NbIrCo [P63/mmc], at 4 GPa; r²SCAN (remark: without LO-TO splitting); highest phonon wavenumber at q = 0 (without LO–TO splitting) 255 cm⁻¹
Ag₂ScF₅ [Immm], 6 GPa; HSE12s; theoretical Eg (direct) 3.896 eV
Zr₂ZnIn [Cmmm]; PET-OMAD-S (machine-learned potential); incompressibility 103 GPa
silicon disulfide (SiS₂) [Pna2₁]; r²SCAN; theoretical bandgap energy 3.51 eV
CsAuICl [Cm]; GGA-PBEsol; lowest zone-centre optic mode frequency (negative when imaginary) 36.24 cm⁻¹; average high-frequency dielectric constant 2.497; static refractive index n(0) averaged over directions 1.580
AsGaO₂S [P4mm]; GGA-PBEsol (remark: without LO-TO splitting); highest phonon wavenumber at q = 0 (without LO–TO splitting) 595 cm⁻¹
IrCuIn4 [P4/mmm]; GGA-PBEsol; electron-phonon resistivity at 300 K 10.2 μΩ-cm
calcium zinc oxysulfide (CaZnOS) [P6₃mc], uniaxial strain ε = +1.5% along [112̄0]; r²SCAN; average strain perpendicular to the loading direction -0.466 %
WMo₂S₂Se₄ [Cm], uniaxial strain ε = -1.2% along [010]; r²SCAN+D3(BJ) (remark: without LO-TO splitting); highest phonon wavenumber at q = 0 (without LO–TO splitting) 417 cm⁻¹
BaPb₃S₄ [Cmmm], uniaxial strain ε = +1.6% along [010]; GGA-PBEsol; energy difference ΔE with respect to the unstrained lattice 2.681 meV atom⁻¹; uniaxial stress (tension positive) 1.912 GPa
ordered MgSn₀.₇₅Ge₀.₂₅N₂ [P1]; DFT-LDA; theoretical bandgap energy 1.63 eV
ScKTe₂ [P3̄m1], keeping the ScAgTe₂ lattice; HSE; theoretical bandgap energy 1.29 eV
Zr3V2Zn [P4/mmm], on the lattice of Zr3Ti2Zn; r²SCAN; average nearest-neighbor distance ⟨dNN⟩ 2.982 angstrom; average nearest-neighbor distance at the 12-coordinate V site 3.013 angstrom
ordered CuIn₀.₅Ga₀.₅Se₂ [I4̄]; GGA-PBEsol (remark: without LO-TO splitting); highest phonon wavenumber at q = 0 (without LO–TO splitting) 312 cm⁻¹
Sc₂O₂Se [P3̄m1]; DFT-LDA; atomic volume 13.6 Å3/atom
Rh₂Ni₂Mg₃In [Fmmm]; MS-PBEl; atomic volume 14.7 Å3/atom